Within r2SCANh, Bi₈Ga₁₆WS₃₁ (space group P1) is found to have a heat of formation of -0.62 eV/atom.
Within DFT (r2SCAN), potassium trivanadate (space group P2₁/m) is found to have a heat of formation of -2.52 eV/atom.
CaPt2In3 (space group C2/m) was studied in DFT (r2SCAN), where its heat of formation equals -0.68 eV/atom.
Ir₃₂PdIn₁₅B₃₂ (space group C2/m) was studied in DFT (r2SCAN), where its heat of formation equals -0.25 eV/atom.
Within DFT (r2SCAN), SrPd3Ga2 (space group P6/mmm) is found to have a heat of formation of -0.81 eV/atom.
Within DFT (r2SCAN), BiMgO₃ (space group R3) is found to have a heat of formation of -1.78 eV/atom.
Li₈CuTa₇O₂₄ (space group P1) was studied in DFT (r2SCAN), where its heat of formation equals -2.54 eV/atom.
Within DFT (r2SCAN), Ti₂Ge₃Si (space group Pmma) is found to have a heat of formation of -0.43 eV/atom.
Y₂Cu₃Al₅ (space group Ibam) was studied in DFT (r2SCAN), where its heat of formation equals -0.48 eV/atom.
Within DFT (r2SCAN), Cr2NbO6 (space group P42/mnm) is found to have a heat of formation of -2.52 eV/atom.
Within DFT (r2SCAN), SrAu₅Zn (space group I4̄m2) is found to have a heat of formation of -0.45 eV/atom.
Within DFT (r2SCAN), CaAsI (space group P2₁/m) is found to have a heat of formation of -1.36 eV/atom.